Calculations on monoclinic VMgO2 (P2_1/c, No. 14) with DFT-r2SCAN yield a formation energy of -2.4 eV per atom. Calculations on Ta2Fe4AlSi (P4/mmm) with DFT-r2SCAN yield a shear modulus of 118 GPa and a Young's modulus of 290 GPa. With r2SCAN+U, we obtain for orthorhombic TaScFeO5 (Pbca, No. 61) a density of 5.83 g/cm³ and an energy above competing phases of 15 meV/atom. With DFT-r2SCAN, we obtain for the cubic SnNb(2 0 1) surface (P2_13, No. 198) a surface energy of 1.4 J/m². With DFT-r2SCAN, we obtain for monoclinic Zr2Ba5P3 (P2_1/c, No. 14) a largest atomic moment of 0.06 μB, a magnetisation of 0.00 T and a size of the spin polarisation at Fermi level of 0.00 %. With r2SCAN+U, we obtain for trigonal OsTiScO6 (P312, No. 149) a volume of 11 Å³ per atom. With DFT-HSE06, we obtain for orthorhombic Sc2Sr3O6 (Cmce, No. 64) a net magnetic moment of 0.0 μB per atom. Calculations on the orthorhombic dihafnium silicide(1 3 3) surface (Fddd, No. 70) with DFT-r2SCAN yield a work function of 3.8 eV.